{"compound": "Nb5C2N3", "space_group": "No. 166", "system": "at p = 8 GPa", "method": "PBEsol", "volume per atom [Å3/atom]": 10.5}
{"compound": "YGaAl2N4", "space_group": "Pmm2", "method": "PBEsol", "volume per atom [Å3/atom]": 10.3}